Calculated properties

When interstitial B near the a-Al2O3/a-InGaZn4O7 interface (host a-InGaZn4O7, depth from interface 1: 1.2 Å, bonded neighbors: 3 O at q = +3, 3 O at q = +1) is calculated with r2SCAN (remark: one site in one model; shallow levels aren't counted; its depth differs with its charge), the stable defect charge from VBM to CBM of amorphous InGaZn4O7 is 3 e.

When a regular Hf atom (as a self-trapping site) near the interface of amorphous HfO2 on amorphous InGaZn4O7 (z = 0.6 Å into a-HfO2 (z = 0 at interface 1), bonding neighbors: 5 O) is calculated with HISS (remark: one site in one model; shallow levels aren't counted), the stable defect charge from VBM to CBM of amorphous InGaZn4O7 is 0.00 e.